Calculated properties

DFT-HSE06 run on V_Ge near the interface of SiO2 on a strain-relaxed Si0.25Ge0.75(001) substrate, 4.7 angstroms inside the Si0.25Ge0.75 from interface 2, at a site with 3 Ge and 1 Si bonds (remark: one site in one model; includes a wider rearrangement of the stack; not converged with the cell's size; a broken-symmetry spin state; this method missed its lab check) finished: vertical charge transition level above the Si0.25Ge0.75 VBM (charge -1 → -2) = 0.79 eV, energy gained by relaxing the defect in charge state -2 from the geometry of charge state -1 = 0.20 eV, vertical charge transition level above the Si0.25Ge0.75 VBM (charge -2 → -1) = 0.44 eV, energy gained by relaxing the defect in charge state -1 from the geometry of charge state -2 = 0.15 eV, total mass-weighted displacement, -1/-2 = 5.4 amu^½ Å